| Formula | Case | Method | Remark | Result |
|---|---|---|---|---|
| amorphous Ga-Zn oxide (Ga:Zn = 1:5) | Zn atom (neighbours O at 1.98, 2.02, 2.07 and 2.11 Å; H at 1.78 Å; nearest metal Zn at 2.94 Å; 1.78 Å from the defect) at interstitial H (charge 0; as H on metal; nearest metals Zn at 1.7 Å, Zn at 1.8 Å, Zn at 3.1 Å, Zn at 3.3 Å and Ga at 3.3 Å) | LAK on r²SCAN geometries | a learned potential made the glass; the structure isn't a minimum in HSE06; this form is never the stable one in HSE06 | net s spin on the atom (in its PAW sphere) -0.009 electrons; net p spin on the atom (in its PAW sphere) -0.007 electrons; net d spin on the atom (in its PAW sphere) 0.062 electrons |
| dissociative electron attachment to gas-phase CoOCl2 yielding CoCl2⁻ + O | - | CCSD(T)//ωB97X-D3(BJ) | not checked against measurements; some of this molecule's thresholds have a large triples correction | thermochemical threshold energy at 0 K -0.48 eV |
| amorphous Ga-Zn oxide (Ga:Zn = 2:1) | Ga atom (with a share of the trapped electrons; neighbours O at 1.89 and 1.90 Å; H at 1.58 Å; nearest metal Ga at 2.40 Å; 1.3 Å from the defect) at an O vacancy holding one H (charge -1; as H on metal; the missing O was bonded to 2 Ga and 1 Zn; nearest metals Ga at 1.3 Å, Ga at 2.0 Å, Zn at 2.1 Å, Ga at 3.1 Å and Ga at 3.3 Å) | LAK on r²SCAN geometries | such values missed their lab check; a learned potential made the glass; metals trap two of the electrons, and in HSE06 such forms are almost never as stable as charge +1 | quadrupole coupling C_Q of ⁷¹Ga -21.9 MHz; field-gradient asymmetry η 0.87 |
| phosphosilicate glass with one P to eight Si (modelled as Si32P4O74) | reaction Si-O + HBr → Si-Br + H-O of one molecule with one Si-O bond, at one 1.63 Å bond picked for a low product, with the attacked Si bonded to 4 O, and the leaving O to 2 Si at an angle of 137° to the bond, with the molecule beside it, before it reacts | r²SCAN+rVV10 | the glass is a bond-switching model | distance from the attacked Si to the leaving O 1.63 Å; distance from the attacked Si to the molecule's Br 4.50 Å; distance from the molecule's Br to the transferred H 1.43 Å; distance from the leaving O to the transferred H 4.15 Å |
| fluorinated α-Al2O3(0001), with 10.2 F per nm² | reaction Al* + 3 F* + SiH4(g) → Al vacancy + AlHF2(g) + SiH3F(g) at a top Al atom (originally bonded to 3 F and 3 O), in a rebuilt form of the surface, 1.37 nm² cell | HSE06-D3(BJ)//r²SCAN+rVV10 | r2SCAN+rVV10 missed its lab check on which materials etch; the starting site has a lower form; the surface has many rebuilt forms, and lower ones may exist | overall reaction energy per atom removed 4.98 eV |
| gas-phase formation of the bare Re⁺ ion via e⁻ + Re(NH2) → Re⁺ + NH2 + 2e⁻ | - | ωB97M-V//ωB97X-D3(BJ) | not checked against measurements; unsure, as CCSD(T) disagrees | thermochemical threshold energy at 0 K 10.60 eV |
| non-crystalline In–Ga–Zn oxide with [In]:[Ga]:[Zn] = 5:1:3 | O atom (bonded to 3 In and 1 Zn; 3.56 Å from the defect) at an O vacancy (charge 0; the missing O was bonded to 2 In and 1 Zn; nearest metals In at 1.4 Å, In at 2.1 Å, Zn at 2.2 Å, In at 3.2 Å and Zn at 3.3 Å) | LAK on r²SCAN geometries | such values missed their lab check; a learned potential made the glass | quadrupole coupling C_Q of ¹⁷O -1.12 MHz |
| amorphous Ga-Zn oxide (Ga:Zn = 1:1) | O vacancy holding one H (charge 0; as H on metal; the missing O was bonded to 2 Ga and 2 Zn; nearest metals Zn at 1.9 Å, Ga at 2.1 Å, Ga at 2.1 Å, Zn at 2.3 Å and Zn at 3.2 Å) | LAK on r²SCAN geometries | not checked against measurements; a learned potential made the glass; this form is never the stable one in HSE06 | standard deviation of the whole ESR pattern from In, Ga and H hyperfine splittings 15.6 mT; standard deviation of the whole ESR pattern from In, Ga and H hyperfine splittings (without the nucleus that adds most) 2.2 mT; participation ratio of the spin (as a share of a cell of about 160 atoms) 0.042 |
| CH3 adsorbed on Rh(211) | - | RPBE//rev-vdW-DF2 | the same calculation in rev-vdW-DF2 missed its lab check | adsorption energy (negative if bound) -1.88 eV; formation energy (against CH4(g) and H2(g)) 0.49 eV |
| NH3 adsorbed on fluorinated rutile TiO2(110) with 5.2 terminal and 5.2 bridging F per nm² | adsorbed without dissociation, 0.87/nm² | RPBE-D3//r²SCAN+rVV10 | not checked against measurements; depends on the slab's thickness; the surface is metastable, as it has a lower form | adsorption energy (negative if bound) -0.65 eV |
| gas-phase dissociative electron attachment e⁻ + Ga(NEt2) → Ga⁻ + NEt2 | - | B2GP-PLYP-D3(BJ)//ωB97X-D3(BJ) | not checked against measurements; an atom's spin-orbit lowering may be too small | thermochemical threshold energy at 0 K 3.02 eV |
| amorphous SiO2 with 4.1 OH per nm² | reaction [C4H9O3P]H* + MoOCl4 → [C4H9O3P]MoOCl3* + HCl at a full inhibitor layer of butylphosphonic acid (bound by BuPO3H2 + OH* → PC4H10O3* + H2O; 3.4 per nm²), less one molecule per cell,, 1.45 nm² cell | r²SCAN+rVV10 | not checked against measurements; from a constrained structure, not a true saddle; one patch of a glass that a learned potential made; the products lie above the transition state; the slab has a lower form | transition-state energy (relative to the separated reactants) -0.04 eV |
| V_O complex with 2 N replacing 2 neighboring O, near the a-Al2O3/a-InGaZn4O7 interface | a-Al2O3 side of interface 1, d = 0.1 Å | TASK | one site in one model; a metastable level in HSE06; the defect moves or rebonds away from this site; includes a wider rearrangement of the stack; the same calculation in HSE06 missed its lab check | transition level above valence band of amorphous InGaZn4O7 (+3/+2) 1.10 eV; transition level above valence band of amorphous InGaZn4O7 (+2/+1) 0.89 eV; transition level above valence band of amorphous InGaZn4O7 (+1/0) 0.65 eV |
| ionizing collision of an electron with a free SeOF molecule producing SeO + F⁺ + 2e | - | B2GP-PLYP-D3(BJ)//ωB97X-D3(BJ) | not checked against measurements | thermochemical threshold energy at 0 K 20.66 eV |
| the gas-phase dissociative ionization e⁻ + Ti(vinyl)Cl3 → TiCl3⁺ + C2H3 + 2 e⁻ | - | CCSD(T)//ωB97X-D3(BJ) | not checked against measurements; some of this molecule's thresholds have a large triples correction | thermochemical threshold energy at 0 K 11.58 eV |
| Ru(10-15)-adsorbed Ru(CH2C(CH)CH2)(CO)3 | - | optB88-vdW//rev-vdW-DF2 | the same calculation in rev-vdW-DF2 missed its lab check; some starts fell apart, so it may be short-lived | formation energy (against Ru(s), CH4(g), H2O(g) and H2(g)) 5.34 eV |